compound  space group  system  experiment  method  remark  result
Al2IrO5  P-1  -  -  r2SCAN meta-GGA  -  density 7.00 g/cm3; energy above the lowest-energy combination of other phases 187 meV atom⁻¹; cohesive energy (E_coh) 5.80 eV/atom
La5 P1 Sb4  #87  -  -  r2SCAN+rVV10  -  magnetic moment 0.0 μ_B/atom
Cs2Cm2O5  Fmmm  -  -  r2SCAN meta-GGA  the magnetic order is undecided  maximum magnetic moment on an individual atom 5.97 Bohr magnetons; volume magnetization μ0M 0.69 T
Ca1 La2 O6 Pt1  #14  nonmagnetic calculation  -  r2SCAN meta-GGA  -  average volume per atom 14 A^3/atom
Bi1 Li3 Mg1 Te1  #160  -  -  r2SCAN+rVV10  -  average volume per atom 24 A^3/atom
In2 Te5 V2  #63  -  -  r2SCAN+rVV10  -  E_f -0.4 eV/atom
Li2CrVO4  P4122  -  -  r2SCAN+U  -  magnetic moment 0.1 μ_B/atom
Be1 Cu2 O4  #227  -  -  r2SCAN+U  -  B0 204 GPa
GeRuO3  Cmc21  -  -  r2SCAN meta-GGA  the magnetic order is undecided  magnetic moment 0.0 μ_B/atom
O6 Pt1 Si2  #2  -  -  r2SCAN meta-GGA  -  density 4.70 g/cm3; energy above the lowest-energy combination of other phases 39 meV atom⁻¹; cohesive energy (E_coh) 5.75 eV/atom
Co1 Fe7 Rh6 (14-50)  #148  -  -  r2SCAN meta-GGA  -  surface energy 2.1 J/m^2
Al1 Mn1 O5 Zr1  #14  -  -  r2SCAN+U  -  maximum magnetic moment on an individual atom 3.22 Bohr magnetons; volume magnetization μ0M 0.00 T; magnetic energy difference ΔE = E_other − EFM (lowest-energy other order) -20 meV per magnetic atom
barium monoferrite (BaFe2S4)  -  -  -  r2SCAN meta-GGA  -  B0 31 GPa
NbWCo2  P-3  -  -  r2SCAN meta-GGA  -  theoretical VBM–CBM gap 0.0 eV
Mo3 O5  #58  nonmagnetic calculation  -  r2SCAN meta-GGA  -  average volume per atom 12 A^3/atom
Bi2 Mn1 Ni1 O6  #146  -  Bi2 Mn1 Ni1 O6 (monoclinic double perovskite, C2): saturation moment per atom = 0.41 μB (ceramic, 5 K, magnetic hysteresis loop)  r2SCAN+U  -  maximum magnetic moment on an individual atom 2.75 Bohr magnetons; volume magnetization μ0M 0.49 T; magnetic energy difference ΔE = E_other − EFM (lowest-energy other order) 18 meV per magnetic atom
Ag2 Ge1 In1  #11  -  -  r2SCAN meta-GGA  -  E_f 0.0 eV/atom
Cr1 O7 Sc1 Ta1  #1  -  -  r2SCAN+rVV10  -  density 5.07 g/cm3; energy above the lowest-energy combination of other phases 21 meV atom⁻¹; cohesive energy (E_coh) 6.40 eV/atom
Ba1 Ca2 O3  #10  -  -  r2SCAN meta-GGA  -  E_f -3.0 eV/atom
Bi2 Fe1 O5  #4  -  -  r2SCAN+U+rVV10  -  maximum magnetic moment on an individual atom 3.92 Bohr magnetons; magnetic energy difference ΔE = E_other − EFM (lowest-energy other order) -123 meV per magnetic atom
TiGa2Sn2  P4/mmm  -  -  r2SCAN meta-GGA  -  density 6.64 g/cm3; energy above the lowest-energy combination of other phases 329 meV atom⁻¹; cohesive energy (E_coh) 3.34 eV/atom; D(EF) 0.56 per eV per atom
O2 S1  #41  -  -  r2SCAN+rVV10  -  B0 12 GPa
Ag1 Co1 Mo1 Si1 V1 Zn1  #2  -  -  r2SCAN meta-GGA  -  E_f -0.2 eV/atom
Sb1 Se4 Si1  #2  -  -  r2SCAN+rVV10  -  magnetic moment 0.0 μ_B/atom
TcNi2B2  C2/m  -  -  r2SCAN meta-GGA  -  average volume per atom 9 A^3/atom
Al2 Mg2 O5  #12  -  -  r2SCAN meta-GGA  -  E_f -3.1 eV/atom
Ni2SiTe4  R3m  -  -  r2SCAN+rVV10  the magnetic order is undecided  magnetic moment 0.0 μ_B/atom
TaFe6P4  P-6m2  -  -  r2SCAN meta-GGA  -  E_f -0.4 eV/atom
Cu2PtSi  Cmcm  -  -  r2SCAN meta-GGA  -  E_f -0.3 eV/atom
Hf2 Si3  #59  -  -  r2SCAN meta-GGA  -  magnetic moment 0.0 μ_B/atom
Hf1 Ni2 S6 Zr1  #164  -  -  r2SCAN+rVV10  -  density 5.18 g/cm3; energy above the lowest-energy combination of other phases 63 meV atom⁻¹; cohesive energy (E_coh) 5.31 eV/atom; D(EF) 0.19 per eV per atom
B1 Be1 Mg2 N6 P1 Si1  #1  -  -  r2SCAN meta-GGA  -  average volume per atom 9 A^3/atom